Computed values

LAK on r²SCAN geometries run on GaN (P63mc) with S on 1.39% of the N sites (6.1×10²⁰ cm⁻³), periodic array of neutral dopants, at the undoped r2SCAN lattice, no spin-orbit coupling (remark: not checked against measurements) finished: εF − εc for the undoped host with a jellium background at matched electron concentration = 0.931 eV
r²SCAN run on Ge:Te (Fd-3m, [Te] = 6.8×10²⁰ cm⁻³, 1.56% of Ge sites), neutral dopants in a periodic supercell, undoped r2SCAN lattice parameters, without SOC, CBM taken at L (remark: not checked against measurements) finished: Fermi level relative to the conduction band minimum in the rigid-band model of the undoped host with the same number of electrons = 0.530 eV, rigid-band density of states at the Fermi level of the undoped host at the same electron concentration = 7.2e+21 per eV per cm³
r²SCAN run on SiC (polytype 3C, space group F-43m, dopant Te, Si-site dopant occupancy 3.7%, concentration 1.8×10²¹ cm⁻³), neutral dopants in a periodic supercell, lattice constants fixed at the undoped r2SCAN values, -43m site symmetry, without SOC (remark: not checked against measurements; another form is close in energy, and other methods may prefer it) finished: Fermi level relative to the conduction band minimum in the rigid-band model of the undoped host with the same number of electrons = 1.056 eV, rigid-band density of states at the Fermi level of the undoped host at the same electron concentration = 6.1e+21 per eV per cm³
HSE06 on r²SCAN geometries run on In2O3 (Ia-3) with Hf on 6.25% of the In sites (1.9×10²¹ cm⁻³), periodic array of neutral dopants, site beside 6 O, at the undoped r2SCAN lattice, site symmetry 2, no spin-orbit coupling (remark: not checked against measurements; another form is close in energy, and other methods may prefer it) finished: εF − εc for the undoped host with a jellium background at matched electron concentration = 1.774 eV
TASK on r²SCAN geometries run on ZnO (space group P6_3mc) doped with 5.9×10²⁰ cm⁻³ of Hf replacing 1.39% of the Zn atoms, neutral dopants arranged periodically, fixed undoped r2SCAN cell, without spin-orbit interaction (remark: not checked against measurements) finished: Fermi level relative to the conduction band minimum = 1.142 eV
LAK on r²SCAN geometries run on InGaZnO4 (R3m) with F on 2.78% of the O sites (1.4×10²¹ cm⁻³), crystal with Ga and Zn in separate layers, periodic array of neutral dopants, site beside 1 Ga and 3 Zn, at the undoped r2SCAN lattice, site symmetry m, no spin-orbit coupling (remark: not checked against measurements; another form is close in energy, and other methods may prefer it) finished: Fermi level relative to the conduction band minimum = 1.301 eV
HSE06 on r²SCAN geometries run on 4H-SiC (P63mc) doped with antimony to 3.0×10²¹ cm⁻³ (6.25% of the silicon sites), periodically repeated neutral dopants, k site coordinated by 4 C, r2SCAN lattice constants of the pristine host, site symmetry 3m, no SOC (remark: not checked against measurements; another form is close in energy, and other methods may prefer it; the Fermi level is uncertain) finished: Fermi level relative to the conduction band minimum = 0.540 eV
r²SCAN run on ZnO (space group P6_3mc) doped with 5.9×10²⁰ cm⁻³ of Zr replacing 1.39% of the Zn atoms, neutral dopants arranged periodically, fixed undoped r2SCAN cell, without spin-orbit interaction (remark: not checked against measurements) finished: εF − εc for the undoped host with a jellium background at matched electron concentration = 1.222 eV
TASK on r²SCAN geometries run on 3C-SiC (F-43m) with Sb on 0.926% of the C sites (4.5×10²⁰ cm⁻³), periodic array of neutral dopants, at the undoped r2SCAN lattice, no spin-orbit coupling (remark: not checked against measurements) finished: εF − εc for the undoped host with a jellium background at matched electron concentration = 0.325 eV
r²SCAN run on InGaZnO4 (R3m) with Hf on 6.25% of the In sites (7.7×10²⁰ cm⁻³), crystal with Ga and Zn in separate layers, periodic array of neutral dopants, at the undoped r2SCAN lattice, site symmetry 3m, no spin-orbit coupling (remark: not checked against measurements; another form is close in energy, and other methods may prefer it) finished: εF − εc for the undoped host with a jellium background at matched electron concentration = 1.003 eV
LAK on r²SCAN geometries run on Ta-substituted β-Ga2O3 (C2/m, Ta on Ga sites, Ta/(Ta+Ga) = 4.17 at.%, 1.6×10²¹ cm⁻³), dopants: neutral and periodic, site neighbors: 6 O, lattice: undoped r2SCAN, SOC: off (remark: not checked against measurements) finished: εF − εc for the undoped host with a jellium background at matched electron concentration = 1.343 eV
LAK on r²SCAN geometries run on SiC (polytype 3C, space group F-43m, dopant P, C-site dopant occupancy 6.25%, concentration 3.0×10²¹ cm⁻³), neutral dopants arranged periodically, fixed undoped r2SCAN cell, without spin-orbit interaction (remark: not checked against measurements) finished: εF − εc for the undoped host with a jellium background at matched electron concentration = 0.952 eV
TASK on r²SCAN geometries run on Si-doped GaN (P63mc, 2.78% of Ga sites substituted, 1.2×10²¹ cm⁻³), neutral dopants arranged periodically, fixed undoped r2SCAN cell, without spin-orbit interaction (remark: not checked against measurements) finished: εF − εc for the undoped host with a jellium background at matched electron concentration = 1.334 eV
TASK on r²SCAN geometries run on zinc-blende SiC (3C, F-43m) containing 7.6×10²⁰ P atoms/cm³ in place of 1.56% of the C atoms, neutral dopants arranged periodically, fixed undoped r2SCAN cell, without spin-orbit interaction (remark: not checked against measurements) finished: Fermi level relative to the conduction band minimum = 0.430 eV
LAK on r²SCAN geometries run on R3m InGaZnO4 with 11.1% of the In atoms replaced by Hf (1.4×10²¹ cm⁻³), gallium and zinc occupying different crystal layers, neutral dopant superlattice, r2SCAN cell parameters of the undoped host, site symmetry m (Cs), SOC excluded (remark: not checked against measurements; another form is close in energy, and other methods may prefer it) finished: Fermi level relative to the conduction band minimum = 1.260 eV
LAK on r²SCAN geometries run on S-substituted InP (F-43m, 3.12% S occupancy on the P site, 6.1×10²⁰ cm⁻³), ordered doping with neutral centers, lattice parameters constrained to undoped r2SCAN+rVV10 values, excluding spin-orbit coupling (remark: not checked against measurements; the Fermi level is uncertain; the sampled k-points may miss some valleys) finished: Fermi level relative to the conduction band minimum = 0.870 eV
HSE06 on r²SCAN geometries run on SiC (polytype 3C, space group F-43m, dopant Sb, C-site dopant occupancy 3.7%, concentration 1.8×10²¹ cm⁻³), neutral dopants arranged periodically, fixed undoped r2SCAN cell, without spin-orbit interaction (remark: not checked against measurements) finished: Fermi level relative to the conduction band minimum = 0.676 eV
TASK on r²SCAN geometries run on ZnO (P63mc) with Si on 2.08% of the Zn sites (8.8×10²⁰ cm⁻³), periodic array of neutral dopants, at the undoped r2SCAN lattice, no spin-orbit coupling (remark: not checked against measurements) finished: Fermi level relative to the conduction band minimum = 1.398 eV
LAK on r²SCAN geometries run on InGaZnO4 (R3m) with Ge on 6.25% of the Zn sites (7.7×10²⁰ cm⁻³), crystal with Ga and Zn in separate layers, periodic array of neutral dopants, at the undoped r2SCAN lattice, no spin-orbit coupling (remark: not checked against measurements) finished: Fermi level relative to the conduction band minimum in the rigid-band model of the undoped host with the same number of electrons = 1.387 eV, rigid-band density of states at the Fermi level of the undoped host at the same electron concentration = 2.2e+21 per eV per cm³
LAK on r²SCAN geometries run on GaAs (F-43m) with Se on 6.25% of the As sites (1.4×10²¹ cm⁻³), periodic array of neutral dopants, at the undoped r2SCAN lattice, no spin-orbit coupling (remark: not checked against measurements; the Fermi level is uncertain; the sampled k-points may miss some valleys) finished: Fermi level relative to the conduction band minimum = 0.755 eV
LAK on r²SCAN geometries run on β-Ga2O3 (C2/m) with Br on 5.56% of the O sites (3.2×10²¹ cm⁻³), periodic array of neutral dopants, site beside 3 Ga (1 of them tetrahedral), at the undoped r2SCAN lattice, no spin-orbit coupling (remark: not checked against measurements; forms that distort the whole host were lower) finished: Fermi level relative to the conduction band minimum = 1.729 eV
LAK on r²SCAN geometries run on InGaZnO4 (R3m) with Ti on 6.25% of the Ga sites (7.7×10²⁰ cm⁻³), crystal with Ga and Zn in separate layers, periodic array of neutral dopants, at the undoped r2SCAN lattice, no spin-orbit coupling (remark: not checked against measurements) finished: εF − εc for the undoped host with a jellium background at matched electron concentration = 0.973 eV
LAK on r²SCAN geometries run on Ge:Te (Fd-3m, [Te] = 8.1×10²⁰ cm⁻³, 1.85% of Ge sites), neutral dopants in a periodic supercell, undoped r2SCAN lattice parameters, without SOC, CBM taken at L (remark: not checked against measurements) finished: Fermi level relative to the conduction band minimum in the rigid-band model of the undoped host with the same number of electrons = 0.518 eV, rigid-band density of states at the Fermi level of the undoped host at the same electron concentration = 8.5e+21 per eV per cm³
TASK on r²SCAN geometries run on 3C-SiC (F-43m) with P on 3.7% of the Si sites (1.8×10²¹ cm⁻³), periodic array of neutral dopants, at the undoped r2SCAN lattice, no spin-orbit coupling (remark: not checked against measurements) finished: Fermi level relative to the conduction band minimum in the rigid-band model of the undoped host with the same number of electrons = 0.761 eV, rigid-band density of states at the Fermi level of the undoped host at the same electron concentration = 4e+21 per eV per cm³
r²SCAN run on R3m InGaZnO4 with 25% of the Ga atoms replaced by Si (3.1×10²¹ cm⁻³), crystal with separate Ga and Zn layers, neutral dopants in a periodic supercell, undoped r2SCAN lattice parameters, without SOC (remark: not checked against measurements) finished: Fermi level relative to the conduction band minimum in the rigid-band model of the undoped host with the same number of electrons = 1.979 eV, rigid-band density of states at the Fermi level of the undoped host at the same electron concentration = 3.4e+21 per eV per cm³
TASK on r²SCAN geometries run on Si-substituted InP (F-43m, 3.12% Si occupancy on the In site, 6.1×10²⁰ cm⁻³), ordered doping with neutral centers, lattice parameters constrained to undoped r2SCAN+rVV10 values, excluding spin-orbit coupling (remark: not checked against measurements) finished: Fermi level relative to the conduction band minimum in the rigid-band model of the undoped host with the same number of electrons = 0.734 eV, rigid-band density of states at the Fermi level of the undoped host at the same electron concentration = 4e+21 per eV per cm³
HSE06 on r²SCAN geometries run on 4H-SiC (P63mc) with As on 2.78% of the Si sites (1.3×10²¹ cm⁻³), periodic array of neutral dopants, site beside 4 C (quasi-cubic), at the undoped r2SCAN lattice, site symmetry 3m, no spin-orbit coupling (remark: not checked against measurements; another form is close in energy, and other methods may prefer it) finished: Fermi level relative to the conduction band minimum in the rigid-band model of the undoped host with the same number of electrons = 0.377 eV, rigid-band density of states at the Fermi level of the undoped host at the same electron concentration = 7.6e+21 per eV per cm³
LAK on r²SCAN geometries run on Si-doped InGaZnO4 (R3m, 6.25% of Ga sites, 7.7×10²⁰ cm⁻³), crystal with separate Ga and Zn layers, neutral dopants in a periodic supercell, undoped r2SCAN lattice parameters, without SOC (remark: not checked against measurements) finished: εF − εc for the undoped host with a jellium background at matched electron concentration = 0.973 eV
TASK on r²SCAN geometries run on Si-substituted β-Ga2O3 (C2/m, Si on Ga sites, Si/(Si+Ga) = 8.33 at.%, 3.2×10²¹ cm⁻³), dopants: neutral and periodic, site neighbors: 4 O, lattice: undoped r2SCAN, SOC: off (remark: not checked against measurements) finished: εF − εc for the undoped host with a jellium background at matched electron concentration = 1.837 eV
r²SCAN run on ZnO (P63mc) with Lu on 6.25% of the Zn sites (2.6×10²¹ cm⁻³), periodic array of neutral dopants, at the undoped r2SCAN lattice, no spin-orbit coupling (remark: not checked against measurements) finished: εF − εc for the undoped host with a jellium background at matched electron concentration = 1.785 eV
TASK on r²SCAN geometries run on ZnO (space group P6_3mc) doped with 8.8×10²⁰ cm⁻³ of Ge replacing 2.08% of the Zn atoms, neutral dopants arranged periodically, fixed undoped r2SCAN cell, without spin-orbit interaction (remark: not checked against measurements) finished: Fermi level relative to the conduction band minimum in the rigid-band model of the undoped host with the same number of electrons = 1.400 eV, rigid-band density of states at the Fermi level of the undoped host at the same electron concentration = 2.5e+21 per eV per cm³
TASK on r²SCAN geometries run on 3C-SiC (F-43m) with As on 3.12% of the C sites (1.5×10²¹ cm⁻³), periodic array of neutral dopants, at the undoped r2SCAN lattice, no spin-orbit coupling (remark: not checked against measurements) finished: Fermi level relative to the conduction band minimum in the rigid-band model of the undoped host with the same number of electrons = 0.688 eV, rigid-band density of states at the Fermi level of the undoped host at the same electron concentration = 3.7e+21 per eV per cm³